| crystal | symmetry | functional | formation energy [eV per atom] | lab value |
|---|---|---|---|---|
| scandium oxide fluoride | Pmmn | r²SCAN+rVV10 | -4.1 | - |
| intermetallic LiCa2Pt | Fm-3m | r2SCAN meta-GGA | -0.5 | - |
| SrAg4Cd2 | I4/mmm | r2SCAN meta-GGA | -0.2 | - |
| gallium sesquiselenide | I-4m2 | r²SCAN+rVV10 | -0.6 | Ga2Se3 (phase not stated): formation enthalpy -406 kJ/mol (298 K, emf cell) |
| lanthanum sesquioxide | Cmc21 | r2SCAN meta-GGA | -3.7 | La2O3 (α): formation enthalpy -1793.3 kJ/mol (298 K) |
| Sn2Ca2GeTe5 | R-3m | r2SCAN meta-GGA | -0.8 | - |
| intermetallic YbZn2 | Imma | r2SCAN meta-GGA | -0.4 | - |
| rhombohedral perovskite cesium triiodogermanate | - | r2SCAN meta-GGA | -0.9 | - |
| Ga2Cs2As2O7 | Imm2 | r²SCAN+rVV10 | -1.9 | - |
| intermetallic Li5PtBi2 | P-4m2 | r2SCAN meta-GGA | -0.5 | - |
| rubidium zinc arsenide RbZn4As3 | P4/mmm | r2SCAN meta-GGA | -0.4 | - |
| Ni3YKAs3O | P4/nmm | r2SCAN meta-GGA | -1.1 | - |
| LuBi2O4I | P4/mmm | r2SCAN meta-GGA | -2.1 | - |
| zirconium(III) chloride | P-1 | r²SCAN+D4 | -2.1 | ZrCl3 (phase not stated): formation enthalpy -179 kcal/mol (single crystal, 298.15 K) |
| intermetallic Ir2BeGa | Fm-3m | r2SCAN meta-GGA | -0.5 | - |
| Sc4O7H3F | Pm | r2SCAN meta-GGA | -3.0 | - |
| lithium scandium molybdenum silicide LiSc2MoSi2 | P21/m | r2SCAN meta-GGA | -0.6 | - |
| tantalum niobium selenide TaNbSe6 | P21/m | r²SCAN+rVV10 | -0.8 | - |
| NiSi5P4 | I-4 | r2SCAN meta-GGA | -0.2 | - |
| intermetallic Sc2Zr2MoTc7 | R3m | r2SCAN meta-GGA | -0.3 | - |
| GeIBr | F-43m | r²SCAN+rVV10 | -0.4 | - |
| KZn2ScS4 | P-3m1 | r2SCAN meta-GGA | -1.5 | - |
| intermetallic AuGa | Pnma | r2SCAN meta-GGA | -0.2 | - |
| chalcopyrite lithium aluminum ditelluride | - | r2SCAN meta-GGA | -0.9 | - |
| lithium erbium oxide LiErO2 | I41/amd | r2SCAN meta-GGA | -3.2 | - |
| Ga5Si11As4 | P-4m2 | r2SCAN meta-GGA | -0.1 | - |
| Rh3Te4 | C2/m | r²SCAN+rVV10 | -0.4 | - |
| NbSnO3F | Pna21 | r²SCAN+rVV10 | -2.6 | - |
| gallium chromium oxide GaCrO3 | R3c | r²SCAN+U | -2.3 | - |
| Sr5(PO4)3Cl | P63/m | r²SCAN+rVV10 | -3.2 | - |
| alpha-PbO2-type tin(IV) oxide | Pbcn | r²SCAN+rVV10 | -1.9 | SnO2 (rutile, P42/mnm): formation enthalpy -138.8 kcal/mol |
| thallium magnesium trichloride | Pnma | r²SCAN+rVV10 | -1.8 | - |